DFT results

At the r2SCAN with HSE06 band edges level, a fluorine-for-oxygen substitution ($\mathrm{F_{O}}$) in Ba$_{3}$Bi$_{2}$P$_{4}$O$_{16}$ (space group C2/c) (8f site at (0.07, 0.09, 0.05), most favorable growth conditions for the defect) shows a defect formation energy of the +1 charge state for E$_{F}$ at the valence band edge of -2.52 eV, a defect formation energy of the 0 charge state for E$_{F}$ at the valence band edge of 1.38 eV and a defect formation energy of the -1 charge state for E$_{F}$ at the valence band edge of 5.67 eV.

According to DFT (r2SCAN), the (100) face of KCaN$_{3}$H$_{6}$ (space group P2$_{1}$/c) (outermost layer a half layer of H, subsurface a half layer of H and N) has a Δz of surface H (positive away from the slab center) of -0.07 Å.

At the hybrid DFT (HSE06) level, a nitrogen-for-oxygen substitution next to interstitial hydrogen ($\mathrm{N_{O}}$–$\mathrm{H_{i}}$) in hexagonal La$_{2}$O$_{3}$ (space group P$\bar{3}$m1) (remark: the host may rearrange around N_O–H_i(+6); N_O–H_i(+6) may not be converged; shallow levels aren't counted) shows a highest stable q of 6 e.

At the r2SCAN+rVV10 level, the tantalum telluride TaTe$_{2}$ (space group C2/m) shows an exfoliation energy per unit area of 20.9 meV Å⁻², an energy cost per atom of exfoliating a layer of 84 meV per atom and an exfoliation energy relative to a lower-energy bulk stacking of 21.4 meV Å⁻².

According to r2SCAN+rVV10, the (101) face of AgSb$_{2}$F$_{12}$ (space group P$\bar{1}$) (outermost layer 2 F, subsurface F) has a Δz of surface F (positive away from the slab center) of 0.04 Å.

At the r2SCAN+rVV10 level, a neutral potassium vacancy ($\mathrm{V_{K}}$) in C$_{2}$H$_{5}$KN$_{3}$O$_{4}$PS (space group P$\bar{1}$) (K-rich regime) shows a ΔE$_{f}$ of 5.35 eV.

According to r2SCAN with HSE06 band edges, a nitrogen-for-oxygen substitution ($\mathrm{N_{O}}$) in lutetium bismuth oxide LuBiO$_{3}$ (space group Pnma) (8d site (0.18, 0.56, 0.67), growth conditions most favorable to the defect) (remark: further charges may be stable) has a defect formation energy of the +3 charge state for E$_{F}$ at the valence band edge of 1.97 eV, a defect formation energy of the +2 charge state for E$_{F}$ at the valence band edge of 2.69 eV, a defect formation energy of the +1 charge state for E$_{F}$ at the valence band edge of 3.23 eV, a defect formation energy of the 0 charge state for E$_{F}$ at the valence band edge of 3.90 eV and a defect formation energy of the -1 charge state for E$_{F}$ at the valence band edge of 4.72 eV.

At the r2SCAN+rVV10 with HSE06 band edges level, an antimony-on-aluminum antisite ($\mathrm{Sb_{Al}}$) in gallium aluminum antimonide Ga$_{4}$AlSb$_{5}$ (space group R3m) (remark: further charges may be stable) shows a trap level E$_{t}$ − E$_{v}$ (+2/+1) of 0.21 eV, a trap depth E$_{c}$ − E$_{t}$ (+2/+1) of 0.75 eV, a trap level E$_{t}$ − E$_{v}$ (+1/0) of 0.80 eV and a donor ionization energy (+1/0) of 0.17 eV.

According to r2SCAN+rVV10 with HSE06 band edges, a nitrogen-for-sulfur substitution ($\mathrm{N_{S}}$) in InAsS$_{3}$ (space group Pnma) (Wyckoff position 4c at (0.32, 0.25, 0.2)) has a trap level E$_{t}$ − E$_{v}$ (+1/-1) of 0.88 eV and a trap depth E$_{c}$ − E$_{t}$ (+1/-1) of 0.78 eV.

At the DFT (r2SCAN) level, the (100) face of L21 InPd$_{2}$Y (outermost layer YIn, subsurface 2 Pd and, on the other side, outermost layer 2 Pd, subsurface YIn) shows a mean surface excess energy per unit area of 1.40 J/m² and an isotropic part of the mean tensile surface stress of 1.5 N/m.

At the DFT (r2SCAN) level, the (001) face of Ga$_{2}$MgGeN$_{4}$ (space group I$\bar{4}$2m) (outermost layer a half layer of Ga, subsurface 2 N) shows a position of filled surface states above the valence band edge of 0.15 eV, an offset of the empty surface band minimum below the bulk CBM of 0.59 eV and an isotropic part of the surface stress tensor (positive for tension) of -1.8 N/m.

According to hybrid DFT (HSE06), the (011) surface of BaP10 (space group Cmc21) (ending in 2 P over 2 P and Ba, from the bulk band edges) has an electron affinity of 3.25 eV.